{"formula": "La2PtCu3", "sg": "Fmmm", "case": "Ag substituting for Pt, 1 in 6", "xc": "r²SCAN", "substitution energy E_sub [eV]": 1.77}
{"formula": "tetragonal ErCoIn5", "sg": "No. 123", "case": "Cu_Co, 1 out of 4", "xc": "MACE-MPA-0 (machine-learned potential)", "substitution energy E_sub [eV]": 0.11}
{"formula": "trigonal Ti6Pb2O", "sg": "No. 164", "case": "Ge_Pb, 1 out of 6", "xc": "LDA", "remark": "doubtful: it includes the strain energy of another functional's geometry", "substitution energy E_sub [eV]": -0.89}
{"formula": "tetragonal ordered W0.5Mo0.5Pd2", "sg": "No. 123", "case": "Ta_W, 1 out of 9", "xc": "r²SCAN+SOC", "remark": "doubtful: it includes the strain energy of another functional's geometry", "substitution energy E_sub [eV]": -1.11}
{"formula": "cubic BeTe (beryllium telluride)", "sg": "No. 216", "case": "Pt_Be, 1 out of 16", "xc": "r²SCAN+rVV10", "substitution energy E_sub [eV]": 2.24}
{"formula": "hexagonal HfCu2Al", "sg": "No. 194", "case": "Sn_Al, 1 out of 8", "xc": "r²SCAN+SOC", "substitution energy E_sub [eV]": 0.54}
{"formula": "rhombohedral YAu4Zn3", "sg": "No. 166", "case": "Zr_Y, 1 out of 4", "xc": "GGA-PBEsol", "substitution energy E_sub [eV]": 0.99}
{"formula": "bixbyite indium oxide", "sg": "No. 206", "case": "Au_In (site 1 of 2), 1 out of 16", "xc": "HSE", "remark": "doubtful: it includes the strain energy of another functional's geometry", "substitution energy E_sub [eV]": 5.68}